{"compound": "non-crystalline InGaZnO₄", "system": "Zn atom (bonded to 4 O; 3.46 Å from the defect) at an O vacancy holding one H (charge -1; as H on metal; the missing O was bonded to 2 In, 1 Ga and 1 Zn; nearest metals In at 2.1 Å, Ga at 2.1 Å, Zn at 2.2 Å, In at 2.3 Å and Zn at 3.3 Å)", "method": "r2SCAN", "remark": "such values missed their lab check; a learned potential made the glass; it may ionize in a larger cell; metals trap two of the electrons, and in HSE06 such forms are almost never as stable as charge +1", "quadrupole coupling C_Q of ⁶⁷Zn [MHz]": 19.9, "field-gradient asymmetry η": 0.44}